First-principles data

Formula  Symmetry  System  Method  Volume [Å³ per atom]
Ti5Si3C  P6_3/mcm  (0001)-plane biaxial strain: +1%  DFT-PBEsol  13.7
Cu3Au-type PtNi3  -  -  DFT (LDA)  11.3